First-principles data

Compound	Case	Theory	Remark	Thermodynamic charge transition level ε(+1/0) relative to the valence band maximum of monolayer MoS₂ [eV]
interstitial O near the interface of amorphous HfO2 on monolayer MoS2	5.5 Å into the amorphous HfO2 from interface 1, bonded to 1 Hf + 1 O at charge +1, bonded to 3 Hf at charge -2	HISS	one site in one model; one charge is only metastable; the same calculation in HSE06 missed its lab check	-0.07